First-principles data

[HSE06+BSE] Cl6Na3Sc (R-3), lattice parameters set to Na3LuCl6 values: electron–hole binding energy of the lowest direct excitonic state = 2.141 eV, excitation energy of the lowest-lying bright excitonic state = 4.095 eV, 589 nm refractive index with excitonic contributions included = 1.833
[HSE06] Ag2HgSeSiTe3 (Cm): mass density = 6.212 g/cm3, average nearest-neighbour interatomic distance = 2.528 angstrom, unit-cell edge length a = 8.910 angstrom, b-axis lattice constant = 8.769 angstrom, lattice constant c = 7.580 angstrom, cell angle beta (conventional cell) = 125.1 degrees
[PET-MAD-S 1.6 (machine-learned potential)] CdPb3Te4 (R-3m), (0001) in-plane biaxial strain of -1.2%: E(ε) − E(0) = 1.708 meV per atom, average in-plane stress (tensile positive) = -0.689 GPa
[LDA] C2Cd2TaTi3 (P3m1), lattice parameters set to Ti3TaIn2C2 values: average DOS within approximately ±0.2 eV of the Fermi level = 0.643 states/eV per atom
[AM05] AlLaPt (C2/m), lattice parameters set to LaNiAl values: average DOS within approximately ±0.2 eV of the Fermi level = 0.477 states/eV per atom
[OFR2] CoMo2Ru4W (C2/m), under 5 GPa: average DOS within approximately ±0.2 eV of the Fermi level = 0.858 states/eV per atom
[BEEF-vdW] Co2Ga2IrMn2Pd (Pmmm) (remark: doubtful: it includes the strain energy of another functional's geometry): ΔE relative to the P-4m2 configuration = 43.60 meV per atom
[SCAN0] H6MgPbSr (P3m1), sheared by +1.2% between the [0001] and [1-100] axes: calculated Eg^dir = 3.917 eV, median optical transition energy E_med = 6.224 eV